| Compound | System | Functional | Remark | Result |
|---|---|---|---|---|
| interstitial O in amorphous InGaZnO4 | at a site where it rests at charge 0 as a peroxide ion, with O bonded to Ga at 2.00 Å, Zn at 2.28 Å, and O bonded to Ga at 1.93 Å, Zn at 2.14 Å, In at 2.43 Å | HSE06 | a learned potential made the glass; not checked against measurements, and a related check on crystals missed; a single hole may be bound too weakly; one site in one model; includes a lasting rearrangement of the glass; a lower form of another sort isn't counted | effective electron correlation energy (U) -1.35 eV |
| V_O centre in the near-interface region of the Al$_2$O$_3$/4H-SiC(0001) system | 0.8 Å into the amorphous Al2O3 from interface 1, the Si face, (0001), of 4H-SiC against Al2O3, at a site bonded to 1 Al + 1 Si | HISS | one site in one model; includes a wider rearrangement of the stack; a lower structure may be missing; the same calculation in HSE06 missed its lab check | effective correlation energy U for defect charge q = +1 -0.17 eV |
| N on O's site in amorphous In-Ga-Zn oxide (In:Ga:Zn = 1:3:2) | at an O site originally bonded to Ga at 1.86 Å, Ga at 1.87 Å, Ga at 2.19 Å, In at 2.30 Å | HISS | a learned potential made the glass; not checked against measurements, and a related check on crystals missed; a single hole may be bound too weakly; one site in one model; includes a lasting rearrangement of the glass | effective electron correlation energy (U) -0.43 eV |
| missing O atom near the interface of amorphous SiO$_2$ with amorphous InGaZnO$_4$, atomistic model 2 | layer: amorphous InGaZnO$_4$, distance from interface 1: 0.5 Å, bonded atoms: 1 In + 1 Si + 1 Zn | HSE06 | one site in one model; includes a wider rearrangement of the stack; not converged with the cell's size; a lower structure may be missing; this method missed its lab check | effective correlation energy U for defect charge q = +1 -0.57 eV |
| O vacancy in the near-interface region of SiO$_2$ on polar-face 4H-SiC | a-SiO$_2$, 2.6 Å from interface 1 with the Si-terminated (0001) face of 4H-SiC, 2-Si-bonded site | HSE06 | one site in one model; the carrier is trapped on other atoms nearby; not converged with the cell's size; this method missed its lab check | effective correlation energy U for defect charge q = +1 -1.00 eV |
| O vacancy in the near-interface region of crystalline monoclinic HfO$_2$(001) on amorphous SiO$_2$ | 0.2 Å into the monoclinic HfO2 from interface 1, at a site bonded to 2 Hf + 1 Si | r2SCAN | one site in one model; a lower electronic state wasn't relaxed; the same calculation in HSE06 missed its lab check | effective correlation energy U for defect charge q = -1 0.32 eV |
| an O vacancy near the interface of GeO2 on Ge(001) | 4.9 Å into the amorphous GeO2 from interface 2, at a site bonded to 2 Ge | HISS | one site in one model; not converged with the cell's size; the same calculation in HSE06 missed its lab check | effective correlation energy U for defect charge q = +1 0.26 eV; effective correlation energy U for defect charge q = 0 1.24 eV |
| an interstitial O2 molecule in amorphous In-Zn oxide (In:Zn = 5:1) | at a site beside a void where it rests at charge 0 as a triplet O2 molecule, with O bonded to no metal, and O bonded to no metal | HSE06 (relaxed in HSE06) | a learned potential made the glass; not checked against measurements, and a related check on crystals missed; one site in one model; includes a lasting rearrangement of the glass | effective electron correlation energy (U) 0.13 eV |
| nitrogen vacancy near the a-Al$_2$O$_3$/a-Si$_3$N$_4$ interface | z = 0.2 Å into a-Si$_3$N$_4$ (z = 0 at interface 2), bonding neighbors: 2 Al, 2 Si | HSE06 | one site in one model; the defect moves or rebonds away from this site; includes a wider rearrangement of the stack; not converged with the cell's size; this method missed its lab check | effective correlation energy U for defect charge q = +2 -2.09 eV |
| O interstitial in amorphous In-Ga-Zn-O (In:Ga:Zn = 1:4:1) | local structure when q = 0: peroxide unit, one O bound to Ga/Ga at 1.92/1.95 Å, the other to Zn/In at 2.07/2.25 Å | DD-PBE0 | a learned potential made the glass; not checked against measurements, and a related check on crystals missed; a single hole may be bound too weakly; one site in one model | effective electron correlation energy (U) -0.34 eV |
| peroxide defect (q = +2) formed by hole self-trapping in amorphous In-Ga oxide with In:Ga = 1:1 | on atoms within a few Å of an O site at the VBM, initially bonded to Ga (1.85 Å), In (2.06 Å) and In (2.16 Å) | r2SCAN | a learned potential made the glass; not checked against measurements, and a related check on crystals missed; a single hole may be bound too weakly; one site in one model | effective electron correlation energy (U) -0.31 eV |
| amorphous indium gallium oxide (In:Ga = 1:5 in atomic ratio) with interstitial oxygen | site relaxing to a peroxide at q = 0, d(O–Ga) = 1.89 Å and d(O–In) = 2.19 Å on the first O, d(O–Ga) = 1.92, 1.99 Å on the second | DD-PBE0 | a learned potential made the glass; not checked against measurements, and a related check on crystals missed; a single hole may be bound too weakly; one site in one model; a lower form of another sort isn't counted | effective electron correlation energy (U) -0.92 eV |
| interstitial O near the a-Al$_2$O$_3$/a-InGa$_3$Zn$_2$O$_8$ interface | 2.9 Å from interface 2 in a-Al$_2$O$_3$, bonded to 4 Al for q = +2 and to 3 Al for q = -2 | HSE06 | one site in one model; the defect moves or rebonds away from this site; this method missed its lab check | effective correlation energy U for defect charge q = +1 -0.71 eV |
| near-interface V_N, Si$_3$N$_4$ on the polar faces of GaN | 6.0 Å into the GaN from interface 2 (N-face (000$\bar{1}$) GaN against Si$_3$N$_4$), site bonded to 4 Ga | r2SCAN | one site in one model; the same calculation in HSE06 missed its lab check | effective correlation energy U for defect charge q = 0 0.18 eV |
| oxygen vacancy near the a-HfO$_2$/a-InGaZn$_4$O$_7$ interface | z = 4.0 Å into a-InGaZn$_4$O$_7$ (z = 0 at interface 1), bonding neighbors: 1 In, 3 Zn | TASK | one site in one model; a nearby site is lower; a lower state of another sort isn't counted; not converged with the cell's size; a lower structure may be missing; the same calculation in HSE06 missed its lab check | effective correlation energy U for defect charge q = +1 -0.93 eV |
| H interstitial near the interfaces of HfO$_2$ on SiO$_2$ on Si(110) | 2.3 Å into the amorphous HfO2 from interface 3, the second interface of SiO2 with HfO2, bonded to 1 O at charge +1, bonded to 3 Hf at charge -1 | HISS | one site in one model; its depth differs with its charge; the same calculation in HSE06 missed its lab check | effective correlation energy U for defect charge q = 0 -3.61 eV |
| amorphous gallium zinc oxide (Ga:Zn = 5:1 in atomic ratio) with interstitial oxygen | at a site where it rests at charge 0 as a peroxide ion, with O bonded to Ga at 1.90 Å, Ga at 2.23 Å, Zn at 2.36 Å, and O bonded to Ga at 1.96 Å, Ga at 2.08 Å | HISS | a learned potential made the glass; not checked against measurements, and a related check on crystals missed; a single hole may be bound too weakly; one site in one model | effective electron correlation energy (U) -0.85 eV |
| interstitial O near the a-HfO$_2$/a-InGaZnO$_4$ interface | 0.5 Å into the amorphous HfO2 from interface 1, bonded to 1 O + 1 Zn at charge +2, bonded to 1 Hf + 1 In + 1 Zn at charge -2 | HISS | one site in one model; a broken-symmetry spin state; its depth differs with its charge; the same calculation in HSE06 missed its lab check | effective correlation energy U for defect charge q = +1 0.78 eV |
| Ge vacancy near the SiO$_2$/Si$_{0.75}$Ge$_{0.25}$(001) interface (Si$_{0.75}$Ge$_{0.25}$ strained to Si) | 0.5 Å into Si$_{0.75}$Ge$_{0.25}$ from interface 1, local environment 1 Ge + 3 Si | HISS | one site in one model; includes a wider rearrangement of the stack; a lower state of another sort isn't counted; the same calculation in HSE06 missed its lab check | effective correlation energy U for defect charge q = -1 0.02 eV |
| N_O defect in a-In-Ga-Zn-O with a cation ratio of In:Ga:Zn = 2:3:1 | on a threefold-coordinated O site with Ga (1.85, 2.02 Å) and In (2.09 Å) neighbors in the pristine host | HISS | a learned potential made the glass; not checked against measurements, and a related check on crystals missed; a single hole may be bound too weakly; one site in one model; includes a lasting rearrangement of the glass | effective electron correlation energy (U) -0.24 eV |
| interstitial H near the interface of amorphous Al2O3 on amorphous SiO2 | 0.3 Å into the amorphous SiO2 from interface 2, bonded to 1 O at charge +1, bonded to 1 Al at charge -1 | HISS | one site in one model; a lower state of another sort isn't counted; the H stays a proton, with its electrons on the stack's own atoms; its depth differs with its charge; the same calculation in HSE06 missed its lab check | effective correlation energy U for defect charge q = 0 -2.86 eV |
| peroxide O-O bond arising from self-trapping of holes (net charge +2) in amorphous In-Ga-Zn-O with [In]:[Ga]:[Zn] = 3:1:1 | within a few angstroms of a valence-band-edge oxygen atom, originally with one zinc neighbor at 1.93 Å and indium neighbors at 2.15, 2.22 and 2.26 Å | HISS | a learned potential made the glass; not checked against measurements, and a related check on crystals missed; a single hole may be bound too weakly; one site in one model; includes a lasting rearrangement of the glass | effective electron correlation energy (U) -1.78 eV |
| a Si vacancy near the interface of HfO2/SiO2 on Si0.75Ge0.25(001) strained to Si | 1.7 Å into the Si0.75Ge0.25 from interface 1, the upper (001) face of Si0.75Ge0.25 against SiO2, at a site bonded to 1 Ge + 3 Si | r2SCAN | one site in one model; a nearby site is lower; a lower state of another sort isn't counted; includes a wider rearrangement of the stack; the same calculation in HSE06 missed its lab check | effective correlation energy U for defect charge q = 0 0.64 eV |
| near-interface H interstitial in SiO$_2$/Si(110) | 5.2 Å from interface 2 in a-SiO$_2$, bonded to 1 O for q = +1 and to 1 Si for q = -1 | HISS | one site in one model; a lower state of another sort isn't counted; its depth differs with its charge; the same calculation in HSE06 missed its lab check | effective correlation energy U for defect charge q = 0 -1.14 eV |
| N_O defect in a-In-Ga-Zn-O with a cation ratio of In:Ga:Zn = 3:2:1 | at an O site with original Ga–O bonds of 1.85 and 1.97 Å and In–O bonds of 2.25 and 2.63 Å | HSE06 (relaxed in HSE06) | a learned potential made the glass; not checked against measurements, and a related check on crystals missed; one site in one model; includes a lasting rearrangement of the glass | effective electron correlation energy (U) -0.05 eV |
| N_O in amorphous In-Zn oxide (In:Zn = 2:1) | site-averaged value | r2SCAN | a learned potential made the glass; not checked against measurements, and a related check on crystals missed; a single hole may be bound too weakly | effective electron correlation energy (U) 0.01 eV |
| N_O defect in a-In-Ga-Zn-O with a cation ratio of In:Ga:Zn = 10:1:1 | In–O bond distances of 2.01, 2.12 and 2.14 Å at this oxygen site before the defect is introduced | HISS | a learned potential made the glass; not checked against measurements, and a related check on crystals missed; a single hole may be bound too weakly; one site in one model | effective electron correlation energy (U) 0.57 eV |
| N_O in amorphous In-Zn oxide (In:Zn = 1:1) | In–O bond distances of 2.08, 2.12 and 2.15 Å at this oxygen site before the defect is introduced | HSE06 (relaxed in HSE06) | a learned potential made the glass; not checked against measurements, and a related check on crystals missed; one site in one model; may include the glass's own relaxation; includes a lasting rearrangement of the glass | effective electron correlation energy (U) 1.07 eV |
| N_O in amorphous Ga-Zn oxide (Ga:Zn = 1:2) | O site, d(O–Zn) = 1.90, 1.92, 1.95, 2.04 Å in the pristine structure | HSE06 | a learned potential made the glass; not checked against measurements, and a related check on crystals missed; a single hole may be bound too weakly; one site in one model | effective electron correlation energy (U) 0.37 eV |
| a Ge dangling bond (backed by two Si and one Ge) near the interface of SiO2 on relaxed Si0.5Ge0.5(001) | 0.5 Å into the Si0.5Ge0.5 from interface 2 | HSE06 | one site in one model; this method failed its lab check on Si and SiC | effective correlation energy U for defect charge q = 0 0.62 eV |
| N_O defect in a-In-Ga-Zn-O with a cation ratio of In:Ga:Zn = 2:1:2 | oxygen site, original nearest neighbors: Ga 1.90 Å, Zn 2.05 Å, Zn 2.05 Å, Zn 2.05 Å | HSE06 (relaxed in HSE06) | a learned potential made the glass; not checked against measurements, and a related check on crystals missed; one site in one model | effective electron correlation energy (U) -1.03 eV |
| oxygen vacancy near the a-Al$_2$O$_3$/a-InGaZnO$_4$ interface | z = 2.0 Å into a-Al$_2$O$_3$ (z = 0 at interface 1), bonding neighbors: 2 Al, 1 In | TASK | one site in one model; a lower structure may be missing; the same calculation in HSE06 missed its lab check | effective correlation energy U for defect charge q = +1 -1.16 eV |